Within r²SCAN, NaLiMgO2 in No. 156 is found to have an electron mass (in the ab plane) of 0.43 m_e and an electron mass (along c) of 0.39 m_e.
WPt12Sn3 in No. 123 was studied in r²SCAN, where its states at the Fermi level equals 0.39 per eV per atom.
Within r2SCAN+U, Cs2UI5Br in Cm is found to have a distance to the next valence band of its spin of 0.00 eV.
Rb3BiCl6 in P21/c was studied in r2SCAN shifted to the HSE06 gap + SOC, where its onset of direct absorption at 1 per μm equals 3.98 eV, its calculated onset above band gap equals 0.04 eV, its onset of direct absorption at 10 per μm equals 3.98 eV, its direct absorption at 589 nm equals 0.00 per μm and its efficiency of an ideal solar cell 0.5 μm thick by direct absorption equals 0.0 %.
Within r2SCAN+rVV10, K2RuONBr5 in Pnma is found to have a volume of 26.4 Å³/atom.
Within r2SCAN+rVV10, Cs2BeGeSe4 in No. 70 is found to have an electron mass (along a) of 0.56 m_e, an electron mass (along b) of 1.4 m_e and an electron mass (along c) of 20 m_e.
Ba2Pt4AgSn3 in No. 115 was studied in r²SCAN, where its states at the Fermi level equals 0.49 per eV per atom.
Within r²SCAN, La2Pt4Zn3Sn in P-4m2 is found to have an absorption of a small sphere in water (400 to 700 nm) of 21 μm²/μm³ and an absorption of a small sphere in water (700 to 1350 nm) of 5.5 μm²/μm³.